DFT results

EAM (force field) run on tetragonal AgCu5 (P4/mmm) finished: isotropic shear modulus μ (Hill approximation) = 28.55 GPa, Young's modulus (Voigt–Reuss–Hill average) = 78.78 GPa, elastic stiffness constant C11 = 139.9 GPa, elastic stiffness constant C12 = 69.47 GPa, elastic stiffness constant C13 = 113.8 GPa, elastic stiffness constant C33 = 164.6 GPa
MACE-MPA-0 (machine-learned potential) run on BeCd3Te4 (I-42m) finished: isotropic shear modulus μ (Hill approximation) = 15.00 GPa, Young's modulus (Voigt–Reuss–Hill average) = 40.01 GPa, elastic stiffness constant C11 = 51.82 GPa, elastic stiffness constant C12 = 33.82 GPa, elastic stiffness constant C13 = 34.51 GPa, elastic stiffness constant C33 = 51.25 GPa
PET-MAD-S 1.6 (machine-learned potential) run on tetragonal SrPdRuGe2 (I-4m2) finished: isotropic shear modulus μ (Hill approximation) = 47.82 GPa, Young's modulus (Voigt–Reuss–Hill average) = 118.4 GPa, elastic stiffness constant C11 = 157.6 GPa, elastic stiffness constant C12 = 52.79 GPa, elastic stiffness constant C13 = 52.82 GPa, elastic stiffness constant C33 = 81.44 GPa
MACE-MPA-0 (machine-learned potential) run on monoclinic Lu2Cu2O5 (C2/m) finished: isotropic shear modulus μ (Hill approximation) = 52.24 GPa, Young's modulus (Voigt–Reuss–Hill average) = 140.0 GPa, ω_max(Γ) of the simulation cell = 587.4 1/cm, ν_VRH = 0.340, polycrystalline longitudinal sound velocity = 4.984 km s⁻¹, aggregate shear-wave velocity V_S = 2.453 km s⁻¹
PET-OMAD-S (machine-learned potential) run on monoclinic Pt7Ag5 (P2/m) finished: isotropic shear modulus μ (Hill approximation) = 53.23 GPa, Young's modulus (Voigt–Reuss–Hill average) = 146.1 GPa, ν_VRH = 0.373, polycrystalline longitudinal sound velocity = 3.932 km s⁻¹, aggregate shear-wave velocity V_S = 1.772 km s⁻¹, θ_D from elastic constants = 238.3 K
GGA-PBEsol run on monoclinic Cs2TeO2F4 (C2/m) finished: isotropic shear modulus μ (Hill approximation) = 8.72 GPa, Young's modulus (Voigt–Reuss–Hill average) = 22.83 GPa, ν_VRH = 0.308, polycrystalline longitudinal sound velocity = 2.562 km s⁻¹, aggregate shear-wave velocity V_S = 1.348 km s⁻¹
MACE-MPA-0 (machine-learned potential) run on MgAuIn (F-43m) finished: isotropic shear modulus μ (Hill approximation) = 17.74 GPa, Young's modulus (Voigt–Reuss–Hill average) = 47.82 GPa, elastic stiffness constant C11 = 71.66 GPa, elastic stiffness constant C12 = 42.72 GPa, elastic stiffness constant C44 = 20.33 GPa, ν_VRH = 0.348
MACE-MPA-0 (machine-learned potential) run on hexagonal Ti6AlAs2 (P-62m) finished: isotropic shear modulus μ (Hill approximation) = 66.96 GPa, Young's modulus (Voigt–Reuss–Hill average) = 177.0 GPa, elastic stiffness constant C11 = 260.8 GPa, elastic stiffness constant C12 = 141.0 GPa, elastic stiffness constant C13 = 127.7 GPa, elastic stiffness constant C33 = 194.1 GPa
PET-OMat-S+D3(BJ) (machine-learned potential) run on SnGeSe4 (P1) finished: isotropic shear modulus μ (Hill approximation) = 7.91 GPa, Young's modulus (Voigt–Reuss–Hill average) = 20.46 GPa, ω_max(Γ) of the simulation cell = 299.1 1/cm, ν_VRH = 0.293, polycrystalline longitudinal sound velocity = 2.462 km s⁻¹, aggregate shear-wave velocity V_S = 1.332 km s⁻¹
GGA-PBEsol run on NaAuC2 (P-6m2) finished: isotropic shear modulus μ (Hill approximation) = 18.29 GPa, Young's modulus (Voigt–Reuss–Hill average) = 47.73 GPa, elastic stiffness constant C11 = 21.48 GPa, elastic stiffness constant C12 = 17.91 GPa, elastic stiffness constant C13 = 1.72 GPa, elastic stiffness constant C33 = 477.7 GPa
EAM (force field) run on triclinic FeCo2NiPd (P-1) finished: isotropic shear modulus μ (Hill approximation) = 51.69 GPa, Young's modulus (Voigt–Reuss–Hill average) = 140.0 GPa, ω_max(Γ) of the simulation cell = 281.6 1/cm, excess enthalpy over a mechanical mixture of C2/m FeCo2Ni2 and C2/m FeCo2Pd2 = 15.01 meV/atom, ν_VRH = 0.354, polycrystalline longitudinal sound velocity = 4.952 km s⁻¹
PET-OMAD-S (machine-learned potential) run on hexagonal Mg6La2Ge3 (P-62m) finished: isotropic shear modulus μ (Hill approximation) = 28.06 GPa, Young's modulus (Voigt–Reuss–Hill average) = 71.23 GPa, elastic stiffness constant C11 = 84.15 GPa, elastic stiffness constant C12 = 32.44 GPa, elastic stiffness constant C13 = 35.57 GPa, elastic stiffness constant C33 = 88.21 GPa